{"compound": "TaWN2", "space_group": "Cm", "system": "+1.6% biaxial strain in the (001) plane, other dimensions held", "method": "DFT-PBEsol", "density of states within about 0.4 eV of the Fermi energy [states/eV per atom]": 0.427, "energy relative to the unstrained structure [meV per atom]": 11.20, "mean in-plane stress (negative in compression) [GPa]": 9.765}
{"compound": "NbW3Se8", "space_group": "Imm2", "system": "strained +4.5% in shear between [001] and [010]", "method": "PBE+D3(BJ)", "remark": "doubtful", "density of states within about 0.4 eV of the Fermi energy [states/eV per atom]": 0.265}